{"formula": "bare α-Al2O3 (0001) substrate", "case": "surface Al atom (bonded to H and 3 O; 0.5 Å above the adsorbate-free surface's top heavy atom) beside the adsorbed product of the step SiH3* → SiH2* + H* (earlier: SiH3(NiPr2) dissociates at its bond to NiPr2), coverage 0.73 per nm²", "xc": "r2SCAN ΔSCF on r2SCAN+rVV10 geometries", "remark": "its lab check passed, but had no case like this; its calibration, in a metal, may not carry over; the product may have lower forms", "binding energy E_b of the aluminum 2p3/2 level with respect to the vacuum level of the surface without adsorbates (calibrated to one measured line) [eV]": 77.40}
{"formula": "clean Al(111) surface", "case": "surface Al atom (bonded to 6 Al, and to 2 O of the adsorbate; 0.2 Å above the adsorbate-free surface's top heavy atom) beside reacted RuO4 (split into O3Ru (on Al) and O (on Al)), coverage 0.91 per nm²", "xc": "r2SCAN ΔSCF on r2SCAN+rVV10 geometries", "remark": "its lab check passed, but had no case like this; other products may be lower", "Al 2p3/2 binding energy (referenced to the Fermi level, calibrated to one measured line) [eV]": 73.51, "Al 2p3/2 relative binding energy (substrate line set to zero) [eV]": 0.86, "ΔBE_initial(Al 2p3/2) vs. substrate peak [eV]": 0.46, "Al 2p3/2 core-level shift from the substrate line (final-state part only) [eV]": 0.40}